Crystal & Space group & Case & Method & Result & observed \\
\hline
ordered In$_{0.875}$Al$_{0.125}$As & P-42m, tetragonal & - & r2SCAN & mass density 5.360 g/cc; mean NN distance 2.588 Å; lattice constant a 6.051 Å; c-axis lattice parameter 12.10 Å; As-site bond distance averaged over the first neighbor shell 2.606 Å & - \\
TaMo$_{5}$N$_{6}$ & P3m1, trigonal & - & SCAN & theoretical bandgap 0.00 eV & - \\
HSnPS$_{3}$ & - & isolated sheet & LAK & EA 3.49 eV & - \\
HgBe$_{3}$S$_{2}$Se$_{2}$ & Pmm2, orthorhombic & - & PET-MAD-S 1.6+D3(BJ) (machine-learned potential) & formation energy from the elements -0.84 eV/atom & - \\
MgSc$_{7}$ & P-6m2, hexagonal & (0001) biaxial strain, ε = +1.2% & LDA & volume 22.7 Å³ per atom & - \\
ordered Si$_{2.5}$Ge$_{0.5}$C$_{2}$ & R3m, rhombohedral & - & rev-vdW-DF2 & near-Fermi-level density of states (DOS, window half-width ≈ 0.2 eV) 0.192 states/eV per atom & - \\
3C-SiC & F-43m & - & PW91 & theoretical bandgap 1.41 eV & band gap 2.39 eV (3C) \\
TiNb & Pm-3m & - & PBE & aggregate shear-wave velocity V$_{S}$ 1.115 km/s; Debye temperature derived from elastic moduli 146.2 K & Ti0.5Nb0.5 (alloy): Debye temperature 236 K (calorimetric, read from smoothed curve through measured alloy data) \\
Cs$_{5}$Co$_{2}$FeO$_{6}$ & I-42d, tetragonal & - & r2SCAN & net magnetization 0.07 μB/atom & - \\
ScAlN2 & P4/mmm & +1.5% shear strain between [100] and [001] & SCAN & electron band mass 0.28 m_0 & - \\
MgZn2S3 & P3m1 & - & SevenNet-l3i5 (machine-learned potential) & Voigt–Reuss–Hill shear modulus 24.95 GPa; aggregate Young's modulus Y (VRH) 66.33 GPa; single-crystal elastic constant C11 104.5 GPa; single-crystal elastic constant C12 47.03 GPa; single-crystal elastic constant C13 41.28 GPa; single-crystal elastic constant C33 114.0 GPa & - \\
Ga$_{3}$PBiSb & P3m1, trigonal & - & PET-OMAD-S (machine-learned potential) & volume 26.5 Å³ per atom & - \\